{"formula": "Ti3TaCoAl5", "sg": "P4mm", "xc": "PET-OMat-S (machine-learned potential)", "elastic constant C44 [GPa]": 114.4, "Hill-averaged Poisson ratio": 0.250, "longitudinal wave speed cL in a polycrystal [km/s]": 6.339, "transverse sound velocity vt of the polycrystalline aggregate [km/s]": 3.658, "Debye temperature from elastic constants [K]": 485.8}
{"formula": "ScCuOS", "sg": "R-3m", "xc": "SevenNet-0 (machine-learned potential)", "elastic constant C44 [GPa]": 52.04, "Hill-averaged Poisson ratio": 0.322, "longitudinal wave speed cL in a polycrystal [km/s]": 5.953, "transverse sound velocity vt of the polycrystalline aggregate [km/s]": 3.051, "Debye temperature from elastic constants [K]": 423.6}
{"formula": "NaICl2", "sg": "P6_3/mmc", "xc": "MACE-MPA-0 (machine-learned potential)", "elastic constant C44 [GPa]": 1.04, "Hill-averaged Poisson ratio": 0.355, "longitudinal wave speed cL in a polycrystal [km/s]": 2.557, "transverse sound velocity vt of the polycrystalline aggregate [km/s]": 1.212, "Debye temperature from elastic constants [K]": 124.4}
{"formula": "calcium fluorosilicate", "sg": "R-3", "xc": "PET-MAD-S 1.6 (machine-learned potential)", "elastic constant C44 [GPa]": 35.53, "Hill-averaged Poisson ratio": 0.011, "longitudinal wave speed cL in a polycrystal [km/s]": 3.754, "transverse sound velocity vt of the polycrystalline aggregate [km/s]": 2.640, "Debye temperature from elastic constants [K]": 359.6}
{"formula": "MnCdAl2", "sg": "I4/mmm", "xc": "MACE-MPA-0 (machine-learned potential)", "remark": "not the ground state", "elastic constant C44 [GPa]": 14.29, "Hill-averaged Poisson ratio": 0.356}
{"formula": "ZnPd3", "sg": "P6_3/mmc", "case": "using the MnPd3 cell parameters", "xc": "PET-OMat-S (machine-learned potential)", "elastic constant C44 [GPa]": 29.47, "Hill-averaged Poisson ratio": 0.403, "longitudinal wave speed cL in a polycrystal [km/s]": 4.221, "transverse sound velocity vt of the polycrystalline aggregate [km/s]": 1.702, "Debye temperature from elastic constants [K]": 231.9}
{"formula": "NbSi2O6", "sg": "P-31m", "xc": "MACE-MPA-0 (machine-learned potential)", "elastic constant C44 [GPa]": 124.4, "Hill-averaged Poisson ratio": 0.289, "longitudinal wave speed cL in a polycrystal [km/s]": 9.292, "transverse sound velocity vt of the polycrystalline aggregate [km/s]": 5.061, "Debye temperature from elastic constants [K]": 791.2}
{"formula": "Mg3Rh4Ga", "sg": "P4/mmm", "xc": "DFT-HSE06", "elastic constant C44 [GPa]": 83.43, "Hill-averaged Poisson ratio": 0.270, "longitudinal wave speed cL in a polycrystal [km/s]": 5.559, "transverse sound velocity vt of the polycrystalline aggregate [km/s]": 3.121, "Debye temperature from elastic constants [K]": 425.8}
{"formula": "ordered ZnS0.5Se0.25Te0.25", "sg": "P3m1", "xc": "PET-MAD-S 1.6 (machine-learned potential)", "elastic constant C44 [GPa]": 25.29, "Hill-averaged Poisson ratio": 0.295, "longitudinal wave speed cL in a polycrystal [km/s]": 4.572, "transverse sound velocity vt of the polycrystalline aggregate [km/s]": 2.467, "Debye temperature from elastic constants [K]": 290.3}
{"formula": "Pt5Cu", "sg": "P-6m2", "xc": "EAM (force field)", "elastic constant C44 [GPa]": 41.09, "Hill-averaged Poisson ratio": 0.388, "longitudinal wave speed cL in a polycrystal [km/s]": 3.894, "transverse sound velocity vt of the polycrystalline aggregate [km/s]": 1.664, "Debye temperature from elastic constants [K]": 230.1}
{"formula": "Na2NbVS4", "sg": "P-6m2", "xc": "SevenNet-l3i5 (machine-learned potential)", "elastic constant C44 [GPa]": 23.19, "Hill-averaged Poisson ratio": 0.269, "longitudinal wave speed cL in a polycrystal [km/s]": 5.248, "transverse sound velocity vt of the polycrystalline aggregate [km/s]": 2.950, "Debye temperature from elastic constants [K]": 376.6}
{"formula": "V2W4C3N3", "sg": "P3m1", "case": "using the Nb2W4C3N3 cell parameters", "xc": "PET-OMat-S (machine-learned potential)", "elastic constant C44 [GPa]": 122.2, "Hill-averaged Poisson ratio": 0.228, "longitudinal wave speed cL in a polycrystal [km/s]": 6.354, "transverse sound velocity vt of the polycrystalline aggregate [km/s]": 3.771, "Debye temperature from elastic constants [K]": 562.5}
{"formula": "Ga3Al4P6N", "sg": "R3m", "xc": "PET-MAD-S 1.6 (machine-learned potential)", "elastic constant C44 [GPa]": 44.58, "Hill-averaged Poisson ratio": 0.267, "Vickers hardness (empirical model) [GPa]": 7.258, "longitudinal wave speed cL in a polycrystal [km/s]": 6.857, "transverse sound velocity vt of the polycrystalline aggregate [km/s]": 3.868, "Debye temperature from elastic constants [K]": 479.4}
{"formula": "Mn8Sn", "sg": "I4/mmm", "xc": "PET-OMat-S (machine-learned potential)", "elastic constant C44 [GPa]": 122.5, "Hill-averaged Poisson ratio": 0.326, "longitudinal wave speed cL in a polycrystal [km/s]": 5.903, "transverse sound velocity vt of the polycrystalline aggregate [km/s]": 3.002, "Debye temperature from elastic constants [K]": 438.8}
{"formula": "Co2AgAl", "sg": "P4/mmm", "xc": "MACE-MPA-0 (machine-learned potential)", "elastic constant C44 [GPa]": 109.9, "Hill-averaged Poisson ratio": 0.321, "longitudinal wave speed cL in a polycrystal [km/s]": 5.142, "transverse sound velocity vt of the polycrystalline aggregate [km/s]": 2.638, "Debye temperature from elastic constants [K]": 371.9}
{"formula": "sodium bismuth sulfide", "sg": "R3m", "xc": "PET-OMat-S (machine-learned potential)", "elastic constant C44 [GPa]": 5.61, "Hill-averaged Poisson ratio": 0.336, "longitudinal wave speed cL in a polycrystal [km/s]": 3.445, "transverse sound velocity vt of the polycrystalline aggregate [km/s]": 1.714, "Debye temperature from elastic constants [K]": 195.9}
{"formula": "CsGeO6Br", "sg": "P312", "case": "using the CsGeO6I cell parameters", "xc": "DFT-r2SCAN", "elastic constant C44 [GPa]": 14.54, "Hill-averaged Poisson ratio": 0.250, "longitudinal wave speed cL in a polycrystal [km/s]": 4.600, "transverse sound velocity vt of the polycrystalline aggregate [km/s]": 2.655, "Debye temperature from elastic constants [K]": 342.5}
{"formula": "Mg2Y2O5", "sg": "P6_3/mmc", "case": "using the Mg2Sc2O5 cell parameters", "xc": "MACE-MPA-0 (machine-learned potential)", "elastic constant C44 [GPa]": 40.53, "Hill-averaged Poisson ratio": 0.414, "longitudinal wave speed cL in a polycrystal [km/s]": 7.663, "transverse sound velocity vt of the polycrystalline aggregate [km/s]": 2.933, "Debye temperature from elastic constants [K]": 426.4}
{"formula": "BaSr3Pd", "sg": "I4mm", "xc": "PET-MAD-S 1.6 (machine-learned potential)", "elastic constant C44 [GPa]": 8.38, "Hill-averaged Poisson ratio": 0.234, "longitudinal wave speed cL in a polycrystal [km/s]": 2.723, "transverse sound velocity vt of the polycrystalline aggregate [km/s]": 1.605, "Debye temperature from elastic constants [K]": 146.6}
{"formula": "Cr2HfVN4", "sg": "R3m", "xc": "SevenNet-l3i5 (machine-learned potential)", "elastic constant C44 [GPa]": 102.8, "Hill-averaged Poisson ratio": 0.382, "longitudinal wave speed cL in a polycrystal [km/s]": 6.996, "transverse sound velocity vt of the polycrystalline aggregate [km/s]": 3.055, "Debye temperature from elastic constants [K]": 486.3}
{"formula": "SrMn2F6", "sg": "P-31m", "xc": "PET-OMat-S (machine-learned potential)", "elastic constant C44 [GPa]": 33.55, "Hill-averaged Poisson ratio": 0.327, "longitudinal wave speed cL in a polycrystal [km/s]": 5.019, "transverse sound velocity vt of the polycrystalline aggregate [km/s]": 2.542, "Debye temperature from elastic constants [K]": 337.4}
{"formula": "NiAl2", "sg": "Fm-3m", "xc": "DFT (LDA)", "elastic constant C44 [GPa]": 55.90, "Hill-averaged Poisson ratio": 0.302, "longitudinal wave speed cL in a polycrystal [km/s]": 6.909, "transverse sound velocity vt of the polycrystalline aggregate [km/s]": 3.682, "Debye temperature from elastic constants [K]": 502.1}
{"formula": "In3Al4As4Bi3", "sg": "R3m", "xc": "SevenNet-0 (machine-learned potential)", "elastic constant C44 [GPa]": 12.44, "Hill-averaged Poisson ratio": 0.352, "longitudinal wave speed cL in a polycrystal [km/s]": 3.336, "transverse sound velocity vt of the polycrystalline aggregate [km/s]": 1.593, "Debye temperature from elastic constants [K]": 171.5}
{"formula": "Cd2GeO4", "sg": "I-42d", "xc": "MACE-MPA-0 (machine-learned potential)", "elastic constant C44 [GPa]": 31.40, "Hill-averaged Poisson ratio": 0.419, "longitudinal wave speed cL in a polycrystal [km/s]": 4.056, "transverse sound velocity vt of the polycrystalline aggregate [km/s]": 1.512, "Debye temperature from elastic constants [K]": 206.9}